Simulation summary

CsYbBr3 (Pm-3m) / r2SCAN shifted to the HSE06 gap + SOC / long-wavelength limit of the optical refractive index n_∞ 1.78 / ε_inf 3.15 / refractive index at 589 nm 1.85 / E_onset (direct absorption, α = 1/μm) 2.68 eV / calculated energy difference ΔE (absorption onset minus band gap) 0.22 eV / E_onset (direct absorption, α = 10/μm) 4.27 eV
C14H16N2O2 (P21, no. 4) / r2SCAN+rVV10 / number of electrons in occupied 2p states per N atom 3.4 / band center ε_2p − E_VBM of occupied N states -4.32 eV
RaVOF4 (Fdd2) / r2SCAN+U / width of the fully spin-polarized energy window below the VBM 2.60 eV / conduction band edge splitting ΔE_c between spin channels 0.76 eV
Bi2ZnS4 (Fd-3m, no. 227) / HSE06 / calculated smallest direct band-gap energy E_g,dir 2.01 eV / calculated band gap with SOC 0.84 eV / calculated min. direct gap (incl. SOC) 1.88 eV
Na2MnHfTe4 (P2/m) / r2SCAN+rVV10 / hole mass along the b-axis 0.31 m_e / m_h* normal to the bc plane 0.99 m_e / m_h* along c 2.4 m_e
Zr2Pt2Cu2InAl (P-4m2, no. 115) / r2SCAN / copper electric field gradient (V_zz) 1.04 ×10²¹ V/m² / EFG asymmetry parameter η at the Cu site 0.43 / absolute value of the nuclear quadrupole coupling constant of copper 5.52 MHz / highest-frequency Cu NQR line 2.84 MHz / indium electric field gradient (V_zz) 0.53 ×10²¹ V/m² / EFG asymmetry parameter η at the In site 0.00
RhIrPt2 (I-4m2, no. 119) / r2SCAN / interband contribution to ε_2 at 3 eV 14 / interband contribution to ε_2 at 5 eV 4.0
Ti8CrGa2 (Immm, no. 71) / r2SCAN / bulk resistivity times mean free path along the axis where the product is largest 42.7 ×10⁻¹⁶ Ω m²
Co8Rh2Pt (C2/m, no. 12) / r2SCAN / magnitude of the Co spin magnetic moment with spin-orbit coupling 2.08 μB / magnitude of the Rh spin magnetic moment with spin-orbit coupling 0.87 μB / magnitude of the Pt spin magnetic moment with spin-orbit coupling 0.40 μB / total spin moment M_spin with spin–orbit coupling (SOC) 17.76 μB per formula unit
Na4Ce3NpS8 (R-3m, no. 166) / r2SCAN / average volume of sodium atoms by Bader partitioning 9.7 Å^3 / average volume of cerium atoms by Bader partitioning 20.3 Å^3 / average volume of neptunium atoms by Bader partitioning 21.2 Å^3 / average volume of sulfur atoms by Bader partitioning 34.3 Å^3
Pd6Zn5Al (Immm, no. 71) / r2SCAN / volume-normalized absorption cross section of a small nanosphere in water (400–700 nm) 27 μm²/μm³ / volume-normalized absorption cross section of a small nanosphere in water (700–1350 nm) 4.9 μm²/μm³
CsCoScSe3 (Cmcm) / r2SCAN+rVV10 / magnetization M 0.0 Bohr magnetons per atom
Sr3PuO6 (R-3, no. 148) / r2SCAN / total spin moment M_spin with spin–orbit coupling (SOC) 0.93 μB per formula unit
Cs2RuBr5Cl (I4mm, no. 107) / r2SCAN+rVV10 / volume 32 Å³ per atom
NaZnMoF6 (P-31c, no. 163) / HSE06 / max abs(m) in Mo atomic spheres 1.76 μB
HfZrMnCo (P4mm) / r2SCAN / largest magnetic moment from the spin density integrated over an atomic sphere 3.38 μB
La6RhIr2Au (R3, no. 146), 193Ir Mössbauer spectroscopy / r2SCAN / mean IS (vs. metallic Ir) 3.66 mm/s
ordered TlI0.8Cl0.2 (I4, no. 79) / r2SCAN+rVV10 / average Tl Bader charge 0.61 e / average I Bader charge -0.58 e / average Cl Bader charge -0.73 e
RbFe(SeO4)2 (P321, no. 150) / r2SCAN+U / in-plane (ab) hole effective mass 5.2 m_e / m_h* along c 3.1 m_e
LiMnO4·3H2O (P63mc) / HSE06 / calculated bandgap energy 3.5 eV
CeMgPd5P2 (P4/mmm, no. 123) / r2SCAN / interband contribution to ε_2 at 0.5 eV 44 / interband contribution to ε_2 at 0.75 eV 37 / interband contribution to ε_2 at 1 eV 39 / interband contribution to ε_2 at 1.25 eV 38 / interband contribution to ε_2 at 1.5 eV 40 / interband contribution to ε_2 at 2 eV 21
AgHg2PdF8 (P2/m) / r2SCAN / splitting between the top valence band and the next same-spin band 0.05 eV
VHP2O7 (P21, no. 4) / r2SCAN+U / number of electrons in occupied 2p states per O atom 5.0 / band center ε_2p − E_VBM of occupied O states -4.93 eV
PdPt9In2 (P4/mmm, no. 123) / r2SCAN / volume 16 Å³ per atom
Ba5Fe4S11 (Pmn21, no. 31) / r2SCAN+rVV10 / energy above the hull (EAH) 0.0 meV per atom / cohesion energy 4.80 eV atom⁻¹ / density ρ 4.08 g/cc
MgAl4O7 (C2/c, no. 15) / r2SCAN / number of electrons in occupied 3p states per Al atom 0.7 / band center ε_3p − E_VBM of occupied Al states -3.37 eV / number of electrons in occupied 2p states per O atom 5.3 / band center ε_2p − E_VBM of occupied O states -2.34 eV
Ti3MnCu2Al3 (P-62m, no. 189) / r2SCAN / number of electrons in occupied 3d states per Ti atom 3.0 / occupied Ti 3d band center relative to the Fermi level -1.67 eV / number of electrons in occupied 3d states per Mn atom 6.0 / occupied Mn 3d band center relative to the Fermi level -1.65 eV / number of electrons in occupied 3d states per Cu atom 9.7 / occupied Cu 3d band center relative to the Fermi level -3.45 eV
Cr4ZnC2As (P-6m2, no. 187) / r2SCAN / relative change in magnetic moment per unit volumetric strain, (dM/M)/(dV/V) 1.22 / bulk modulus (K) 129 GPa
CaAuBi2 (I4/mmm, no. 139) / r2SCAN+rVV10 / bulk resistivity times mean free path along the axis where the product is largest 22.0 ×10⁻¹⁶ Ω m²
Tl3Y2BiSe6 (C2/m, no. 12) / r2SCAN+rVV10 / m_h at 5° to the (001) plane normal 0.24 m_e / hole effective mass at 5° from the a axis 0.48 m_e / hole mass along the b-axis 0.52 m_e
Ni3SnSe4 (C2) / r2SCAN / number of electrons in occupied 3d states per Ni atom 8.8 / occupied Ni 3d band center relative to the Fermi level -1.96 eV / number of electrons in occupied 5s states per Sn atom 1.5 / occupied Sn 5s band center relative to the Fermi level -7.85 eV / number of electrons in occupied 5p states per Sn atom 2.0 / number of electrons in occupied 4p states per Se atom 4.6
RbLiThSe3 (Cmcm, no. 63) / r2SCAN+rVV10 / energy above the hull (EAH) 0.0 meV per atom / cohesion energy 4.62 eV atom⁻¹ / density ρ 5.29 g/cc / ΔE_f with SOC -1.803 eV atom⁻¹